## Pb(SCN)₂ (lead dithiocyanate) in C2/c, no. 15
r2SCAN+rVV10 results
lowest optical vibration at Γ: 31 cm⁻¹
highest vibration at Γ, with the longitudinal shift: 2108 cm⁻¹

## TbAuSi in P63mc
r2SCAN meta-GGA results
remark: 4f moments left out
magnetic moment: 0.0 μB per atom